First-principles data

[r2SCAN on r2SCAN+rVV10 geometries] free-standing (111) slab of monoclinic (P21/c) HfO2 with 5 cation layers, at -1.5% biaxial strain, bare (remark: not checked against measurements): surface energy (mean of both faces, relative to the equally strained crystal) = 1.42 J/m², total energy minus that of the strain-free bulk P21/c structure = 443.7 meV per cation, E_bulk(parent crystal, same strain) − E_bulk(monoclinic P21/c, unstrained) = 25.0 meV per cation, vacuum-level difference ΔE_vac between the two sides (absolute value) = 0.00 eV
[PBEsol on r2SCAN+rVV10 geometries] free-standing (111) slab of monoclinic (P21/c) Hf0.5Zr0.5O2 with 10 cation layers, Hf and Zr in alternate planes, bare (remark: not checked against measurements): surface energy (mean of both faces) = 1.34 J/m², total energy relative to the bulk m-phase (P21/c) = 204.6 meV per cation, vacuum-level difference ΔE_vac between the two sides (absolute value) = 0.03 eV
[LDA on r2SCAN+rVV10 geometries] free-standing (100) slab of monoclinic (P21/c) ZrO2 with 6 cation layers, with 1 HCl taken up on each face per 28 Å² cell (remark: not checked against measurements): surface energy (mean of both faces, relative to the crystal and free HCl at 0 K) = 0.57 J/m², energy with respect to the bulk monoclinic (P21/c) phase and isolated HCl at 0 K = 164.7 meV per cation, [E(slab + n HCl) − E(bare slab) − n E(HCl)]/n = -2.154 eV
[PBEsol on r2SCAN+rVV10 geometries] 10-cation-layer free-standing (11-20) slab of hexagonal wurtzite AlN (P63mc), in-plane lattice relaxed, with areas as cut, bare (remark: not checked against measurements): surface energy (mean of both faces) = 2.44 J/m², excess energy over wurtzite bulk (P63mc) = 406.0 meV per cation, vacuum-level difference ΔE_vac between the two sides (absolute value) = 0.00 eV
[r2SCAN+rVV10] a free-standing (100) film of 8 cation layers cut from rock salt (Fm-3m) MgO, 2×2 cell, with 2 H2O taken up on each face per 35 Å² cell (remark: this method missed its lab check): surface energy (mean of both faces, relative to the crystal and free H2O at 0 K) = 0.54 J/m², [E(slab + n H2O) − E(bare slab) − n E(H2O)]/n = -0.818 eV
[r2SCAN on r2SCAN+rVV10 geometries] suspended 4-cation-layer-thick TiO2 membrane cut parallel to the (101) plane of anatase (I41/amd), 2×1 cell, with 4 H2O taken up on each face per 39 Å² cell (remark: the same calculation in r2SCAN+rVV10 missed its lab check): surface energy (mean of both faces, relative to the crystal and free H2O at 0 K) = -0.69 J/m², [E(slab + n H2O) − E(bare slab) − n E(H2O)]/n = -0.819 eV
[DFT-PBEsol] AlNi (space group Pm-3m), (5 5 -1) face, unreconstructed, vicinal to (110), lowest-energy edge termination in PBEsol at midway chemical potentials, whose least coordinated atom is Al with 7 neighbours, with 0.5 more Al atoms per period than the crystal and its terraces would have (remark: not checked against measurements): surface energy (chemical potentials midway between the pure elements' limits) = 1.92 J/m²
[LDA on rescaled PBEsol geometries] CoSi2, (223) surface, fluorite structure, unreconstructed, terrace ending in a whole Si-Co-Si layer, vicinal to (111), lowest-energy edge termination in PBEsol at midway chemical potentials, whose least coordinated atom is Si with 5 neighbours, with 1 more Si atom per period than the crystal and its terraces would have (remark: not checked against measurements): surface energy (chemical potentials midway between the pure elements' limits) = 2.03 J/m²
[LDA on r2SCAN+rVV10 geometries] (010)-oriented freestanding β-Ga2O3 (C2/m) film 10 cation layers thick, indexed on a 12.2 × 3.0 × 5.8 Å cell, with 3 HCl taken up on each face per 69 Å² cell (remark: not checked against measurements): surface energy (mean of both faces, relative to the crystal and free HCl at 0 K) = 0.03 J/m², energy relative to the bulk β (C2/m) phase and free HCl at 0 K = 6.4 meV per cation, [E(slab + n HCl) − E(bare slab) − n E(HCl)]/n = -2.284 eV
[r2SCAN+rVV10] a free-standing (10-10) film of 6 cation layers cut from wurtzite (P63mc) ZnO, 2×1 cell, with 2 × (O replaced by NH) on each face per 34 Å² cell (remark: not checked against measurements; unsure, as the film's gap is nearly or fully closed in r2SCAN+rVV10): surface energy (mean of both faces, relative to the crystal and free NH3 and H2O at 0 K) = 1.75 J/m², energy relative to the bulk wurtzite (P63mc) phase and free NH3 and H2O at 0 K = 306.0 meV per cation, surface functionalization energy per O replaced by NH (from the bare film, reactant NH3, byproduct H2O, negative if downhill) = 0.481 eV
[r2SCAN+rVV10] unsupported 6-cation-layer slab model of the (11-20) surface of α-Al2O3 (corundum, R-3c), indexed on a 4.8 × 4.8 × 13.0 Å cell, at +2% biaxial strain, bare (remark: not checked against measurements): surface energy (mean of both faces, relative to the equally strained crystal) = 2.50 J/m², energy relative to the bulk α (corundum, R-3c) phase without strain = 508.9 meV per cation, energy of the equally strained crystal that it was cut from relative to the bulk α (corundum, R-3c) phase without strain = 28.0 meV per cation, vacuum-level difference ΔE_vac between the two sides (absolute value) = 0.00 eV
[PBEsol on r2SCAN+rVV10 geometries] a free-standing (110) film of 8 cation layers cut from cubic (fluorite, Fm-3m) CeO2, with 6 H2O taken up on each face per 42 Å² cell (remark: the same calculation in r2SCAN+rVV10 missed its lab check): surface energy (mean of both faces, relative to the crystal and free H2O at 0 K) = -0.82 J/m², [E(slab + n H2O) − E(bare slab) − n E(H2O)]/n = -0.855 eV
[r2SCAN+rVV10//rev-vdW-DF2] VAl3 (space group I4/mmm), (103) surface, outer planes as cut: V/Al/Al/Al at depths of 0.0/0.6/1.1/1.7 Å, axes: 3.8 × 3.8 × 8.3 Å (remark: not checked against measurements): surface energy (at mid-range chemical potentials) = 2.68 J/m²